Simulation summary

r2SCAN run on A15 Nb3Ga (Pm-3n), Al substituting for Ga, 12.5% Al finished: lattice parameter along the a axis = 5.160 Å, average bond length at the dopant site (12 nearest neighbors) = 2.886 Å, ΔV_atom/V_atom = -0.023 %